Computed values

Pd<sub>4</sub>Ca<sub>3</sub>SrP<sub>4</sub> (space group Pmm2) was studied in r²SCAN, where its average nearest-neighbor distance around Sr (CN = 10) equals 3.184 Å.